Q: What does PBEsol+U give for SrCo$_2$N$_2$(100) surface (I4/mcm) (12.0 Å film) (remark: doubtful: it includes the strain energy of another functional's geometry)?
A: The surface energy per unit area is 2.10 J m⁻².

Task: estimate the MS-PBEl result for the (11-20) surface of Al4P3As (P3m1) (3.9 Å film) (remark: doubtful: it includes the strain energy of another functional's geometry).
Answer: surface energy per unit area 0.68 J m⁻²

Q: What does DFT-r2SCAN give for InAl$_4$P$_4$As(11-20) surface (R3m) (7.9 Å film)?
A: The surface energy per unit area is 0.88 J m⁻².

Task: estimate the optB88-vdW result for Fe$_5$Ir(101) surface (P4/mmm) (10.7 Å film) (remark: doubtful: it includes the strain energy of another functional's geometry).
Answer: surface energy per unit area 2.96 J m⁻²

Q: What does PET-OMat-S (machine-learned potential) give for VWMo$_2$Si$_8$(010) surface (Cmm2) (11.7 Å film)?
A: The surface energy per unit area is 2.17 J m⁻².

Task: estimate the HISS result for a (10-10)-oriented LaScCu4 surface (P6/mmm) (slab thickness = 11.0 Å) (remark: doubtful: it includes the strain energy of another functional's geometry).
Answer: surface energy per unit area 1.30 J m⁻²

Q: What does DFT-r2SCAN give for the (001) surface of Nb6Mo5Ge (Immm) (13.5 Å film)?
A: The surface energy per unit area is 2.90 J m⁻².

Q: What does DFT-PBEsol give for the (010) surface of KNaZnO2 (C2/c) (9.6 Å film)?
A: The surface energy per unit area is 0.67 J m⁻².

Q: What does DFT-HSE06 give for Ti$_4$SiC$_2$Sb(11-20) surface (P-6m2) (4.7 Å film) (remark: doubtful: it includes the strain energy of another functional's geometry)?
A: The surface energy per unit area is 2.08 J m⁻².

Task: estimate the DFT-PBEsol result for Ga$_2$Al$_3$Sb$_5$(100) surface (I-4m2) (8.7 Å film).
Answer: surface energy per unit area 0.60 J m⁻²

Task: estimate the MACE-MPA-0 (machine-learned potential) result for Ni$_2$Sn(10-10) surface (P6$_3$/mmc) (11.0 Å film).
Answer: surface energy per unit area 1.44 J m⁻²

Task: estimate the DFT-PBEsol result for the (11-20) surface of Co5Cu2 (R-3m) (6.2 Å film).
Answer: surface energy per unit area 2.62 J m⁻²

Q: What does PET-MAD-S 1.6 (machine-learned potential) give for Cd$_3$Zn$_2$Te$_5$(100) surface (I-4m2) (4.5 Å film)?
A: The surface energy per unit area is 0.26 J m⁻².

Task: estimate the BEEF-vdW result for MgNi$_5$P$_2$(010) surface (Immm) (12.7 Å film) (remark: doubtful: it includes the strain energy of another functional's geometry).
Answer: surface energy per unit area 1.65 J m⁻²

Q: What does DFT-PBEsol give for the (100) surface of CdHg4SSe4 (I-4m2) (8.6 Å film)?
A: The surface energy per unit area is 0.22 J m⁻².

Task: estimate the r2SCAN+rVV10 result for BaPtTeO$_6$(11-20) surface (P312) (7.9 Å film) (remark: doubtful: the cells may differ in a second way, such as a distortion that only some of them made, so their differences needn't come from the stated change).
Answer: surface energy per unit area 1.60 J m⁻²

Task: estimate the DFT-HSE06 result for TiVAl$_2$(110) surface (P4/mmm) (9.6 Å film) (remark: doubtful: it includes the strain energy of another functional's geometry).
Answer: surface energy per unit area 1.89 J m⁻²

Task: estimate the DFT-PBEsol result for dirubidium oxide(11-20) surface (R-3m) (4.2 Å film) (remark: doubtful: the cells may differ in a second way, such as a distortion that only some of them made, so their differences needn't come from the stated change).
Answer: surface energy per unit area 0.14 J m⁻²

Task: estimate the DFT-PBEsol result for Li$_2$MgIn(110) surface (Fm-3m) (9.4 Å film).
Answer: surface energy per unit area 0.73 J m⁻²

Q: What does DFT-PBEsol give for Sc$_2$PAs(11-20) surface (P6$_3$/mmc) (7.5 Å film)?
A: The surface energy per unit area is 1.44 J m⁻².

Task: estimate the SevenNet-l3i5 (machine-learned potential) result for CaPtP(11-20) surface (P6$_3$/mmc) (6.0 Å film).
Answer: surface energy per unit area 0.98 J m⁻²

Task: estimate the MACE-MPA-0 (machine-learned potential) result for the (010) surface of Pd5NiGeSi2 (Amm2) (5.6 Å film).
Answer: surface energy per unit area 1.36 J m⁻²

Q: What does BEEF-vdW give for Ag$_2$GeS$_3$(100) surface (Imm2) (7.6 Å film) (remark: doubtful: it includes the strain energy of another functional's geometry)?
A: The surface energy per unit area is 0.22 J m⁻².

Q: What does TM give for CaBiO$_3$(010) surface (P2$_1$/c) (9.0 Å film) (remark: doubtful: it includes the strain energy of another functional's geometry)?
A: The surface energy per unit area is 0.87 J m⁻².

Task: estimate the DFT-r2SCAN result for Hf$_2$Au$_3$Cu(110) surface (P4mm) (4.9 Å film).
Answer: surface energy per unit area 1.24 J m⁻²

Q: What does mBEEF give for Ag$_2$Te$_2$Se(100) surface (C2/m) (3.5 Å film) (remark: doubtful: it includes the strain energy of another functional's geometry)?
A: The surface energy per unit area is 0.16 J m⁻².

Task: estimate the DFT-HSE06 result for Ba$_4$SrAu(010) surface (P2$_1$/m) (16.7 Å film) (remark: doubtful: it includes the strain energy of another functional's geometry).
Answer: surface energy per unit area 0.30 J m⁻²

Q: What does HSE12s give for YWN$_3$(010) surface (C2/m) (3.6 Å film) (remark: doubtful: it includes the strain energy of another functional's geometry)?
A: The surface energy per unit area is 1.13 J m⁻².

Q: What does DFT-PBEsol give for Hf$_3$Mo$_2$Pd(010) surface (Cmmm) (6.9 Å film)?
A: The surface energy per unit area is 2.67 J m⁻².

Q: What does DFT-HSE06 give for Ta$_6$Ru$_7$(10-11) surface (R-3m) (13.1 Å film) (remark: doubtful: it includes the strain energy of another functional's geometry)?
A: The surface energy per unit area is 2.55 J m⁻².

Q: What does DFT-PBEsol give for Mg$_3$IrCu(010) surface (Cmcm) (16.4 Å film)?
A: The surface energy per unit area is 0.61 J m⁻².

Task: estimate the DFT-r2SCAN result for PbSn$_5$Se$_6$(010) surface (C2/m) (19.0 Å film).
Answer: surface energy per unit area 0.30 J m⁻²